Formula & Symmetry & Functional & Result \\
\hline
Y2CoP & #11 & DFT (r2SCAN) & N_4d(EF) of Y in states/(eV·Y atom) 0.42; N_3d(EF) of Co in states/(eV·Co atom) 0.26; N_3p(EF) of P in states/(eV·P atom) 0.064 \\
HfNbC & #31 & DFT (r2SCAN) & N_5d(EF) of Hf in states/(eV·Hf atom) 0.38; N_4d(EF) of Nb in states/(eV·Nb atom) 0.56; N_2p(EF) of C in states/(eV·C atom) 0.062 \\
Rb3SnSb3 & #8 & r2SCAN+rVV10 & N_5s(EF) of Sn in states/(eV·Sn atom) 0.002; N_5p(EF) of Sn in states/(eV·Sn atom) 0.010; N_5s(EF) of Sb in states/(eV·Sb atom) 0.003; N_5p(EF) of Sb in states/(eV·Sb atom) 0.026 \\
Sr2SnGe2 & #65 & DFT (r2SCAN) & N_4d(EF) of Sr in states/(eV·Sr atom) 0.23; N_5s(EF) of Sn in states/(eV·Sn atom) 0.063; N_5p(EF) of Sn in states/(eV·Sn atom) 0.37; N_4s(EF) of Ge in states/(eV·Ge atom) 0.026; N_4p(EF) of Ge in states/(eV·Ge atom) 0.22 \\